{"formula": "KInSe", "sg": "Cmcm", "xc": "DFT (PBEsol)", "lattice constant a [Å]": 3.993, "lattice constant b [Å]": 17.70, "lattice constant c [Å]": 5.229, "density [g/cm³]": 4.185, "mean distance to the nearest neighbour [Å]": 2.930}
{"formula": "MgCd5S3Se3", "sg": "P3m1", "xc": "r2SCAN meta-GGA", "hole mass (harmonic mean over directions) [m_e]": 0.388}